DFT results

Compound  System  Functional  Remark  Length of the shortest bond from sulfur to surface tungsten [Å]  Maximum bond length r$_{max}$(S–W_surf) [Å]  Δz above the uppermost heavy atom of the adsorbate-free surface [Å]
bare W(110) slab  S atom (bonded to 4 W of the surface) of reacted SOCl2 (split into S (on W), O (on W) and 2 × Cl (on W)), adsorbed at a surface density of 0.88 × 10¹⁴ per cm²  r2SCAN+rVV10  other products may be lower  2.39  2.78  1.7